Computed values

Compound	Case	Theory	Remark	Result
aqueous reaction Zr(OH)3-OSi(OH)3 + F⁻ (Zr–O cleavage, Zr silicate cluster model)	3 additional explicit water molecules, 1 M etchant, pathway in which the metal first binds the incoming group	ωB97M-V/C-PCM//B3LYP-D4	this method missed its lab check; includes the metal's uptake of water; the metal may hold too few waters; forms with a further bridge, which can be much lower, were left out	ΔG of the reactant complex vs. separated reactants (25 °C) -70.8 kJ mol⁻¹; relative Gibbs energy of TS1 (Zr-F formation, 25 °C, separated reactants taken as zero) -19.8 kJ mol⁻¹; ΔG(INT1) at 25 °C relative to separated reactants (scissile bond intact, incoming non-water ligand coordinated to the metal) -97.7 kJ mol⁻¹; Gibbs free energy of TS2 (2 H transfers) relative to the separated reactants at 25 °C -57.7 kJ mol⁻¹; free energy of intermediate 2, with the bond unbroken and a new non-aqua ligand on the metal centre, relative to the isolated reactants at 25 °C -71.7 kJ mol⁻¹; free energy of the third transition state (Zr-O bond breaking) with respect to the isolated reactants at 25 °C -42.3 kJ mol⁻¹
aqueous cleavage of the Si-O bond of Si(OH)3-OPO(OH)2 (a cluster model of phosphosilicate glass) by water (helped by H3PO4)	3 additional explicit water molecules, 1 M etchant, associative mechanism	ωB97M-V/C-PCM//B3LYP-D4	this method missed its lab check	ΔG of the reactant complex vs. separated reactants (25 °C) -4.2 kJ mol⁻¹; relative Gibbs energy of TS1 (Si-O formation, 25 °C, separated reactants taken as zero) 24.7 kJ mol⁻¹; free energy of intermediate 1 (adduct) at 25 °C with respect to the separated reactants 18.2 kJ mol⁻¹; Gibbs free energy change from the separated reactants to the second intermediate, an adduct, at 25 °C 33.9 kJ mol⁻¹; free energy of the third transition state (Si-O bond breaking) with respect to the isolated reactants at 25 °C 39.1 kJ mol⁻¹; ΔG_PC relative to isolated reactants (T = 25 °C) 16.2 kJ mol⁻¹
HF2⁻-induced Si–O bond scission in Si(CH3)2(OH)–OH (low-k OSG cluster model) in aqueous solution	3 additional explicit water molecules, 1 M etchant, associative mechanism	r²SCAN-D4/SMD//B3LYP-D4	this method missed its lab check	ΔG of the reactant complex vs. separated reactants (25 °C) 9.0 kJ mol⁻¹; ΔG at 25 °C from the separated reactants to the first transition state (Si–F bond formation with hydrogen transfer) 62.4 kJ mol⁻¹; Gibbs free energy of the intermediate (adduct) relative to the separated reactants at 25 °C 44.2 kJ mol⁻¹; ΔG‡(TS2) with respect to the separated reactants for Si–O bond scission at 25 °C 46.3 kJ mol⁻¹; ΔG_PC relative to isolated reactants (T = 25 °C) 1.0 kJ mol⁻¹
hydrolytic cleavage of the germanium–oxygen bond of the GeO2 model compound GeCl(OH)2-OGeH3 by H3O⁺ in aqueous acid	3 additional explicit water molecules, 1 M etchant, associative mechanism	ωB97M-V/SMD//B3LYP-D4	this method missed its lab check	ΔG of the reactant complex vs. separated reactants (25 °C) 29.1 kJ mol⁻¹; ΔG at 25 °C from the separated reactants to the first transition state (Ge–O bond formation with hydrogen transfer) 46.5 kJ mol⁻¹; free energy of intermediate 1 (adduct) at 25 °C with respect to the separated reactants 34.3 kJ mol⁻¹; ΔG of TS2 vs. separated reactants (H transfer, 25 °C) 35.9 kJ mol⁻¹; Gibbs free energy change from the separated reactants to the second intermediate, an adduct, at 25 °C 35.8 kJ mol⁻¹; free energy of the third transition state (Ge-O bond breaking) with respect to the isolated reactants at 25 °C 52.4 kJ mol⁻¹
the aqueous oxidation of the Ge-Te bond of GeH2(OH)-TeGeH3 (a cluster model of GeTe) by H2O2	3 further explicit waters, etchant at 1 mol/L, multistep oxidation	LC-ωPBE-D3(BJ)/SMD//B3LYP-D4	this method missed its lab check	ΔG of the reactant complex vs. separated reactants (25 °C) 20.6 kJ mol⁻¹; Gibbs energy of the first transition state relative to the separated reactants (Te-O forms, O-O breaks and H transfer, 25 °C) 142.5 kJ/mol; Gibbs energy of the first intermediate relative to the separated reactants (with the bond whole after the oxidant has split, 25 °C) -109.0 kJ/mol; Gibbs energy of the second intermediate relative to the separated reactants (with the bond whole after the oxidant has split, 25 °C) -141.9 kJ/mol; ΔG‡(TS3) relative to separated reactants (Te–O formation + 2 H transfers, 25 °C) -124.9 kJ mol⁻¹; Gibbs energy of the third intermediate relative to the separated reactants (with the bond whole after the oxidant has split, 25 °C) -133.8 kJ/mol
the aqueous cleavage of the Si-Ge bond of SiH2(GeH3)-GeH3 (a cluster model of SiGe) by HF with H3O⁺	3 further explicit waters, etchant at 1 mol/L, its parts already together, direct path with no adduct	ωB97M-V/SMD//B3LYP-D4	this method missed its lab check	ΔG of the reactant complex vs. separated reactants (25 °C) 28.3 kJ mol⁻¹; transition-state free energy at 25 °C for silicon–fluorine bond formation, silicon–germanium bond cleavage and 3 hydrogen transfers, referenced to infinitely separated reactants 125.0 kJ mol⁻¹; ΔG_PC relative to isolated reactants (T = 25 °C) -39.4 kJ mol⁻¹
the aqueous cleavage of the Si-N bond of Si(OSiH3)(NH2)2-NHSiH3 (a cluster model of silicon oxynitride) by HF with H3O⁺	3 further explicit waters, etchant at 1 mol/L, its parts already together, associative path	ωB97M-V/SMD//B3LYP-D4	this method missed its lab check	ΔG of the reactant complex vs. separated reactants (25 °C) -20.1 kJ mol⁻¹; ΔG at 25 °C from the separated reactants to the first transition state (Si–F bond formation with hydrogen transfer) -4.2 kJ mol⁻¹; free energy of intermediate 1 (adduct) at 25 °C with respect to the separated reactants -43.3 kJ mol⁻¹; Gibbs free energy change from the separated reactants to the second intermediate, an adduct, at 25 °C -92.5 kJ mol⁻¹; ΔG‡ for Si-O bond formation via TS3 measured from the separated reactants at 25 °C -72.5 kJ mol⁻¹; Gibbs energy of the third reaction intermediate (adduct) minus the summed Gibbs energies of the individual reactants at 25 °C -91.4 kJ mol⁻¹
Si–N bond cleavage by F⁻ in the silicon nitride cluster model Si(NH2)2(OH)-N(SiH3)2 in aqueous solution	3 additional explicit water molecules, 1 M etchant, associative mechanism	PBE0-D3(BJ)/SMD//B3LYP-D4	this method missed its lab check	ΔG of the reactant complex vs. separated reactants (25 °C) 11.0 kJ mol⁻¹; relative Gibbs energy of TS1 (Si-F formation, 25 °C, separated reactants taken as zero) 51.6 kJ mol⁻¹; Gibbs free energy of the intermediate (adduct) relative to the separated reactants at 25 °C 37.1 kJ mol⁻¹; ΔG‡(TS2) with respect to the separated reactants for Si–N bond scission at 25 °C 84.8 kJ mol⁻¹; ΔG_PC relative to isolated reactants (T = 25 °C) 7.7 kJ mol⁻¹
the aqueous cleavage of the Al-F bond of [AlF(H2O)4-F]⁺ by F⁻	3 further explicit waters, etchant at 1 mol/L, a path on which the metal first binds the new group	r²SCAN-D4/SMD//B3LYP-D4	this method missed its lab check	ΔG of the reactant complex vs. separated reactants (25 °C) -27.7 kJ mol⁻¹; relative Gibbs energy of TS1 (Al-F formation, 25 °C, separated reactants taken as zero) 11.4 kJ mol⁻¹; ΔG(separated reactants → intermediate) at 25 °C, with the bond still intact and a new ligand other than water on the metal -46.4 kJ mol⁻¹; ΔG‡(TS2) with respect to the separated reactants for Al–F bond scission at 25 °C 11.7 kJ mol⁻¹; ΔG_PC relative to isolated reactants (T = 25 °C) -28.1 kJ mol⁻¹
aqueous cleavage of the Si-O bond of Si(CH(CH3)2)(OH)2-OSiH3 (a cluster model of a low-k film or a silane's monolayer) by HF with H3O⁺	associative mechanism, 3 additional explicit waters, preformed etchant complex at 1 mol/L	ωB97M-V/SMD//B3LYP-D4	this method missed its lab check	ΔG of the reactant complex vs. separated reactants (25 °C) 28.2 kJ mol⁻¹; Gibbs free energy of the first transition state (Si-F bond formation and 2 H transfers) relative to the separated reactants at 25 °C 67.1 kJ mol⁻¹; free energy of intermediate 1 (adduct) at 25 °C with respect to the separated reactants 24.2 kJ mol⁻¹; ΔG of TS2 vs. separated reactants (H transfer, 25 °C) 48.8 kJ mol⁻¹; Gibbs free energy change from the separated reactants to the second intermediate, an adduct, at 25 °C 47.7 kJ mol⁻¹; G_rel of the 3rd TS (H transfer, T = 25 °C, zero at separated reactants) 48.5 kJ mol⁻¹
aqueous cleavage of the Si-O bond of Si(CH3)(OCH3)(CH2OC(O)(C(CH3)(=CH2)))-OCH3 by OH⁻	3 additional explicit water molecules, 1 M etchant, associative mechanism	ωB97M-V/SMD//B3LYP-D4	this method missed its lab check	ΔG of the reactant complex vs. separated reactants (25 °C) 30.3 kJ mol⁻¹; relative Gibbs energy of TS1 (Si-O formation, 25 °C, separated reactants taken as zero) 54.9 kJ mol⁻¹; Gibbs free energy of the intermediate (adduct) relative to the separated reactants at 25 °C 22.5 kJ mol⁻¹; ΔG‡(TS2) with respect to the separated reactants for Si–O bond scission at 25 °C 44.9 kJ mol⁻¹; ΔG_PC relative to isolated reactants (T = 25 °C) -14.7 kJ mol⁻¹
cleavage of the Si–N bond of the silicon nitride cluster model Si(OH)3-N(SiH3)2 by H2SO4 in aqueous solution	associative mechanism, 3 additional explicit waters, preformed etchant complex at 1 mol/L	ωB97M-V/C-PCM//B3LYP-D4	this method missed its lab check	ΔG of the reactant complex vs. separated reactants (25 °C) 6.3 kJ mol⁻¹; ΔG at 25 °C from the separated reactants to the first transition state (Si–O bond formation with hydrogen transfer) 28.2 kJ mol⁻¹; Gibbs free energy of the intermediate (adduct) relative to the separated reactants at 25 °C 24.4 kJ mol⁻¹; ΔG‡(TS2) with respect to the separated reactants for Si–N bond scission at 25 °C 28.4 kJ mol⁻¹; ΔG_PC relative to isolated reactants (T = 25 °C) -0.8 kJ mol⁻¹
the aqueous cleavage of the Si-O bond of Si(CH3)3-OSi(OH)3 (a cluster model of a silylated oxide or low-k film) by HF with H3PO4	3 further explicit waters, etchant at 1 mol/L, its parts already together, direct path with no adduct	LC-ωPBE-D3(BJ)/SMD//B3LYP-D4	this method missed its lab check	ΔG of the reactant complex vs. separated reactants (25 °C) 14.2 kJ mol⁻¹; transition-state free energy at 25 °C for silicon–fluorine bond formation, silicon–oxygen bond cleavage and 2 hydrogen transfers, referenced to infinitely separated reactants 92.7 kJ mol⁻¹; ΔG_PC relative to isolated reactants (T = 25 °C) 13.1 kJ mol⁻¹
the aqueous cleavage of the Ga-O bond of [Ga(OH)3-OSi(OH)3]⁻ (a cluster model of a silicate of Ga) by HF with H3O⁺	3 further explicit waters, etchant at 1 mol/L, its parts already together, a path on which the metal first binds the new group	ωB97M-V/C-PCM//B3LYP-D4	this method missed its lab check; includes the metal's uptake of water; the metal may hold too few waters; forms with a further bridge, which can be much lower, were left out	ΔG of the reactant complex vs. separated reactants (25 °C) -57.2 kJ mol⁻¹; relative Gibbs energy of TS1 (Ga-F formation, 25 °C, separated reactants taken as zero) -29.9 kJ mol⁻¹; ΔG(INT1) at 25 °C relative to separated reactants (scissile bond intact, incoming non-water ligand coordinated to the metal) -86.5 kJ mol⁻¹; ΔG of TS2 vs. separated reactants (H transfer, 25 °C) -66.8 kJ mol⁻¹; free energy of intermediate 2, with the bond unbroken and a new non-aqua ligand on the metal centre, relative to the isolated reactants at 25 °C -69.9 kJ mol⁻¹; free energy of the third transition state (Ga-O bond breaking) with respect to the isolated reactants at 25 °C -54.4 kJ mol⁻¹
aqueous-phase reaction of HF, aided by H3O⁺, with the silicon nitride model compound Si(NH2)2(OH)-NH2 to break the Si–N bond	associative mechanism, 3 additional explicit waters, preformed etchant complex at 1 mol/L	ωB97M-V/SMD//B3LYP-D4	this method missed its lab check	ΔG of the reactant complex vs. separated reactants (25 °C) -32.2 kJ mol⁻¹; relative Gibbs energy of TS1 (Si-F formation, 25 °C, separated reactants taken as zero) -21.4 kJ mol⁻¹; Gibbs free energy of the intermediate (adduct) relative to the separated reactants at 25 °C -126.9 kJ mol⁻¹; ΔG‡(TS2) with respect to the separated reactants for Si–N bond scission at 25 °C -79.1 kJ mol⁻¹; ΔG_PC relative to isolated reactants (T = 25 °C) -184.1 kJ mol⁻¹
the aqueous cleavage of the Y-O bond of Y(OH)F(H2O)-OY(OH)2(H2O) (a cluster model of Y2O3) by acid hydrolysis with H3O⁺	3 further explicit waters, etchant at 1 mol/L, hydrolysis	r²SCAN-D4/SMD//B3LYP-D4	this method missed its lab check; includes the metal's uptake of water; the metal may hold too few waters; forms with a further bridge, which can be much lower, were left out	ΔG of the reactant complex vs. separated reactants (25 °C) -112.3 kJ mol⁻¹; Gibbs energy of the activated complex for yttrium–oxygen bond rupture minus that of the isolated reactants at 25 °C -73.6 kJ mol⁻¹; ΔG_PC relative to isolated reactants (T = 25 °C) -85.7 kJ mol⁻¹